According to PBE, SbTiY [I4/mmm, no. 139] has a calculated density of 6.10 g cm⁻³, a ΔE vs. competing phases of 47 meV/atom, an E_coh per atom of 4.79 eV per atom and a density of states at the Fermi energy of 1.21 per eV per atom. According to r²SCAN+U, Cu2FeO4V [P2_1/m, no. 11] has a calculated density of 5.44 g cm⁻³ and a ΔE vs. competing phases of 26 meV/atom. According to r²SCAN, As3In4Sb [I-42m, no. 121] has a calculated density of 5.56 g cm⁻³, a ΔE vs. competing phases of 16 meV/atom and an E_coh per atom of 2.93 eV per atom. At the PBE level, Hf4NiPt [P4/nbm, no. 125] shows a calculated density of 14.09 g cm⁻³, a ΔE vs. competing phases of -11 meV/atom, an E_coh per atom of 6.54 eV per atom and a density of states at the Fermi energy of 0.95 per eV per atom.